Calculated properties

PET-MAD-S 1.6 (machine-learned potential) run on Mg2SrH6 in #162 finished: lowest ω_opt(Γ) (< 0 if imaginary) = 94.34 cm-1
HSE06 run on Ge3Pb3C2 in Cm finished: theoretical energy gap = 0.00 eV
r2SCAN run on GeTiO4 in #13 (remark: without LO-TO splitting) finished: top zone-centre optical mode = 807 cm-1
HISS run on Zn2CdSe3 in #156, pressure: 3 GPa finished: average volume per atom = 23.5 Å³ per atom